Simulation summary

PET-MAD-S 1.6 (machine-learned potential) predicts that In₂SiSTe₂ (space group P3m1, #156) has an elastic tensor component C44 of 21.30 GPa, a polycrystalline Poisson's ratio ν (Hill average) of 0.230, a speed of sound (longitudinal, polycrystalline) of 3.283 km s⁻¹, a transverse elastic wave velocity in the polycrystal of 1.944 km s⁻¹ and a Debye temperature from elastic constants of 213.9 K.

rVV10 predicts that ordered Zr₀.₂Ti₀.₈S₂ (space group P3̄m1, #164) has an elastic tensor component C44 of 12.34 GPa and a polycrystalline Poisson's ratio ν (Hill average) of 0.232.

PBEsol predicts that TlNiGaF₆ (space group P312, #149) has an elastic tensor component C44 of 14.32 GPa, a highest spin magnetic moment among all atomic sites of 1.689 Bohr magnetons, a polycrystalline Poisson's ratio ν (Hill average) of 0.338, a speed of sound (longitudinal, polycrystalline) of 3.579 km s⁻¹, a transverse elastic wave velocity in the polycrystal of 1.770 km s⁻¹ and a Debye temperature from elastic constants of 235.4 K.

MACE-MPA-0 (machine-learned potential) predicts that Fe6CoRh (space group P-4m2) has an elastic tensor component C44 of 58.25 GPa, a polycrystalline Poisson's ratio ν (Hill average) of 0.297, a speed of sound (longitudinal, polycrystalline) of 5.688 km s⁻¹, a transverse elastic wave velocity in the polycrystal of 3.058 km s⁻¹ and a Debye temperature from elastic constants of 442.4 K.